Q: What does r²SCAN give for Rb₂Hg₃O₄ [No. 72]?
A: The crystal density is 7.95 g/cc, the formation energy ΔE_cp relative to the most competing phases is 40 meV/atom and the cohesive energy (E_coh) is 2.36 eV/atom.

Q: What does r²SCAN give for GaGe2Sb [Pmn21]?
A: The volume is 26 A^3/atom.